Calculated properties

| Crystal | Case | Functional | Remark | Energy of the final state relative to the neutral dangling bond alone, H2 in the gas and an electron at the conduction edge of Si [eV] |
|---|---|---|---|---|
| threefold-coordinated Si atom bonded to two Si and one O, close to the HfO2/Si(001) interface | 0.6 Å into the Si from interface 2, the lower (001) face of Si against HfO2, total charge -1, reaction: Si-H + H in a bond of the channel → bare Si + H2 | HISS | one path at one site in one model; the bonds that change differ from those named; an end point may not be fully relaxed; the path dips below its end; the same calculation in HSE06 missed its lab check | 0.19 |